PBE run on brookite (titanium(IV) oxide), -1.5% biaxial strain in the (100) plane finished: maximum first-shell bond length around titanium = 2.061 Å, relative change in the (100) interplanar spacing = 1.558 %
PBEsol run on TiSi2O6 [C2], +1.6% uniaxial strain along [010] finished: maximum first-shell bond length around titanium = 1.806 Å